At the r2SCAN+rVV10 level, Re8Ge (I4/mmm) shows a mean density of states in a window of roughly ±0.2 eV centred on EF of 0.660 states/eV per atom.
At the MS2 level, PtCuPS2 (Cmc21) (remark: doubtful: the gap is so narrow that the bands may be inverted) shows an electron effective mass m* of 0.34 m0.
At the HSE06 level, Cu2HfSSe2 (C2/m) shows a computed electronic band gap of 1.4 eV.
At the LDA level, K2SnH5F (I4mm) shows an average volume per atom of 14 Å^3/atom.